DFT results

IrBO3 [R-3c, No. 167] by DFT (LDA) -> computed lowest direct bandgap 1.702 eV
Ge3SiC4 [P-6m2, No. 187] by GW (G0W0@r²SCAN) -> computed lowest direct bandgap 2.159 eV
Zn3Mg2S2Se3 [Imm2, No. 44] by optB88-vdW -> computed lowest direct bandgap 1.828 eV
WV2HfO10 [P4, No. 75], at p = 2.5 GPa by DFT-HSE06 -> computed lowest direct bandgap 2.548 eV, median photon energy hν for optical transitions 7.593 eV